DFT results

Q: What does r²SCAN+rVV10 give for AgCuF5 [Cmcm]?
A: The net moment is 0.1 μB per atom.